Computed values

Calculations on cubic palladium (Pd) (Fm-3m) (in tension along [100], other stresses relaxed) with r2SCAN (remark: a lower, probably false magnetic state was set aside; past the first instability in r2SCAN) yield an interatomic distance for the most elongated Pd–Pd neighbor pair under 22.5% tensile strain of 3.023 angstrom, an interatomic distance for the most elongated Pd–Pd neighbor pair under 25% tensile strain of 3.058 angstrom, an interatomic distance for the most elongated Pd–Pd neighbor pair under 27.5% tensile strain of 3.094 angstrom, an interatomic distance for the most elongated Pd–Pd neighbor pair under 30% tensile strain of 3.131 angstrom, an interatomic distance for the most elongated Pd–Pd neighbor pair under 32.5% tensile strain of 3.168 angstrom and an interatomic distance for the most elongated Pd–Pd neighbor pair under 35% tensile strain of 3.206 angstrom.
Calculations on PdSi (Pnma) (MnP-type structure, axes b < a < c, in shear on (001) along [010], other stresses relaxed) with r2SCAN yield a Pd–Pd distance for the most elongated Pd–Pd neighbor pair under 0% shear strain of 2.911 angstrom, a Pd–Pd distance for the most elongated Pd–Pd neighbor pair under 1.4% shear strain of 2.926 angstrom, a Pd–Pd distance for the most elongated Pd–Pd neighbor pair under 3.5% shear strain of 2.951 angstrom, a Pd–Pd distance for the most elongated Pd–Pd neighbor pair under 7% shear strain of 3.005 angstrom and a Pd–Pd distance for the most elongated Pd–Pd neighbor pair under 10.5% shear strain of 3.109 angstrom.